DFT results

1. tetragonal Sr2Rh3AuBi4 in P-4m2: r²SCAN+rVV10 interband part of Im ε(ω) at a photon energy of 0.5 eV 56, interband part of Im ε(ω) at a photon energy of 0.75 eV 44, interband part of Im ε(ω) at a photon energy of 1 eV 30, interband part of Im ε(ω) at a photon energy of 1.25 eV 22, interband part of Im ε(ω) at a photon energy of 1.5 eV 16, interband part of Im ε(ω) at a photon energy of 2 eV 11